Simulation summary

crystal, case, method, remark, result
a-Al2O3 slab with 7.2 surface OH per nm², "reaction [C4H12NSi]* + Mo(CO)6 → [C4H12NSi]Mo(CO)5* + CO at a full inhibitor layer of bis(dimethylamino)dimethylsilane (bound by SiMe2(NMe2)2 + H* → SiC4H12N* + C2H7N; 1.8 per nm²), surface cell area 1.11 nm², p = 10 Pa", transition-state theory on HSE06-D3(BJ)//r2SCAN+rVV10, not checked against measurements; an unconfirmed saddle; one patch of a glass that a learned potential made; the slab has a lower form; with estimated vibrations, log10 of the rate constant of the reaction from the adsorbed state in s⁻¹ (250 °C) -7.0
bare Cu(111), "reaction Ru(EtCp)2 → C14H17Ru* + H* (by C-H scission; Ru(EtCp)2 = bis(ethylcyclopentadienyl)ruthenium) at a full inhibitor layer of 1-octanethiol (bound by OctSH → C8H17S* + ½ H2; 6.1 per nm²), less one molecule per cell,, 1.48 nm² cell, gas at 10 Pa", transition-state theory on rev-vdW-DF2//r2SCAN+rVV10, "not checked against measurements; a structure isn't fully relaxed; from a constrained structure, not a true saddle; with estimated vibrations", log10 of the rate constant of the reaction from the adsorbed state in s⁻¹ (250 °C) -24.8
bare Co(0001), "reaction HfCl4 → HfCl4* (between the inhibitors) at a full inhibitor layer of (dimethylamino)trimethylsilane (bound by SiMe3(NMe2) → SiC5H14N* + ½ H2; 2.0 per nm²), 1.47 nm² cell, gas at 10 Pa", transition-state theory on optB88-vdW//r2SCAN+rVV10, "not checked against measurements; from a constrained structure, not a true saddle; the inhibitors move aside, over an unknown barrier; the top may be a constrained point on the way into the layer; with estimated vibrations", log10 of the rate constant of the reaction from the adsorbed state in s⁻¹ (250 °C) 11.8
amorphous Si3N4 surface with 4.3 NH2 nm⁻² and 4.3 NH nm⁻², "reaction N-H* + MoCl5 → N-MoCl4* + HCl at a full inhibitor layer of benzotriazole (bound by benzotriazole + NH2* → C6H4N3* + NH3; 3.4 per nm²), surface cell area 1.16 nm², p = 10 Pa", transition-state theory on optB88-vdW//r2SCAN+rVV10, not checked against measurements; a higher saddle may lie on the way; an unconfirmed saddle; its edge-sharing tetrahedra may be unusually reactive; one patch of a glass that a learned potential made; the slab has a lower form; with estimated vibrations, log10 of the rate constant of the reaction from the adsorbed state in s⁻¹ (400 °C) -8.3
bare Ru(0001), "reaction Hf(NMe2)4 → Hf(NMe2)3* + NMe2* (Hf(NMe2)4 = tetrakis(dimethylamido)hafnium) at a full inhibitor layer of butanethiol (bound by BuSH → C4H9S* + ½ H2; 5.7 per nm²), less one molecule per cell,, 1.57 nm² cell, gas at 10 Pa", transition-state theory on rev-vdW-DF2//r2SCAN+rVV10, "not checked against measurements; from a constrained structure, not a true saddle; with estimated vibrations", log10 of the rate constant of the reaction from the adsorbed state in s⁻¹ (250 °C) -42.6
a-TiO2 slab with 4.1 surface OH per nm², "reaction butanal → butanal* (bound by its C and its O), surface cell area 1.46 nm², p = 10 Pa", transition-state theory on ωB97M-V//r2SCAN+rVV10, r2SCAN+rVV10 missed its lab check on sticking probabilities; one patch of a glass that a learned potential made; with estimated vibrations, log10 of the rate constant of the reaction from the adsorbed state in s⁻¹ (250 °C) 6.4
a-HfO2 slab with 6.7 surface OH per nm², "reaction Ru(C6H6)(chd) → Ru(C6H6)* + chd (Ru(C6H6)(chd) = (benzene)(1,3-cyclohexadiene)ruthenium), surface cell area 1.19 nm², p = 10 Pa", transition-state theory on rev-vdW-DF2//r2SCAN+rVV10, this method missed its lab check on sticking probabilities; a higher saddle may lie on the way; a lower path may exist; a structure isn't fully relaxed; crowded by its periodic images; one patch of a glass that a learned potential made; the saddle covers only part of the step; the saddle may be that of another motion; with estimated vibrations, log10 of the rate constant of the reaction from the adsorbed state in s⁻¹ (250 °C) -16.3
bare W(110) slab, "reaction [C2H3O2]* + AlMe3 → Me* + [C2H3O2]AlMe2* (AlMe3 = trimethylaluminium) at a full inhibitor layer of acetic acid (bound by AcOH → C2H3O2* + ½ H2; 7.4 per nm²), less one molecule per cell,, surface cell area 1.48 nm², p = 10 Pa", transition-state theory on optB88-vdW//r2SCAN+rVV10, "not checked against measurements; from a constrained structure, not a true saddle; with estimated vibrations", log10 of the rate constant of the reaction from the adsorbed state in s⁻¹ (250 °C) -12.0
bare Ir(111) slab, "reaction SiMe3(NMe2) → SiMe3* + NMe2* (SiMe3(NMe2) = (dimethylamino)trimethylsilane), surface cell area 1.02 nm², p = 10 Pa", transition-state theory on rev-vdW-DF2//r2SCAN+rVV10, this method missed its lab check on sticking probabilities; a structure isn't fully relaxed; with estimated vibrations, log10 of the rate constant of the reaction from the adsorbed state in s⁻¹ (250 °C) 2.0
a-SiO2 slab with 4.1 surface OH per nm², "reaction [C2F3O2]* + HfCl4 → Cl* + [C2F3O2]HfCl3 at a full inhibitor layer of CF3COOH (bound by CF3COOH + OH* → C2O2F3* + H2O; 3.4 per nm²), surface cell area 1.45 nm², p = 10 Pa", transition-state theory on rev-vdW-DF2//r2SCAN+rVV10, not checked against measurements; an unconfirmed saddle; one patch of a glass that a learned potential made; the slab has a lower form; with estimated vibrations, log10 of the rate constant of the reaction from the adsorbed state in s⁻¹ (250 °C) 1.0
bare Mo(110) slab, "reaction SiMe2(nOct)(NMe2) → SiMe2(nOct)* + NMe2* (SiMe2(nOct)(NMe2) = (dimethylamino)dimethyl(octyl)silane), surface cell area 1.54 nm², p = 10 Pa", transition-state theory on optB88-vdW//r2SCAN+rVV10, r2SCAN+rVV10 missed its lab check on sticking probabilities; crowded by its periodic images; with estimated vibrations, log10 of the rate constant of the reaction from the adsorbed state in s⁻¹ (250 °C) 4.3
"amorphous WO3 with an OH density of 4.1 nm⁻², as a model of native W oxide", "reaction O-[C3H9Si]* + MoO2Cl2 → O-MoOCl2(O[C3H9Si])* at a full inhibitor layer of (dimethylamino)trimethylsilane (bound by SiMe3(NMe2) + H* → SiC3H9* + C2H7N; 2.7 per nm²), less one molecule per cell,, surface cell area 1.46 nm², p = 10 Pa", transition-state theory on optB88-vdW//r2SCAN+rVV10, not checked against measurements; one patch of a glass that a learned potential made; with estimated vibrations, log10 of the rate constant of the reaction from the adsorbed state in s⁻¹ (400 °C) 0.5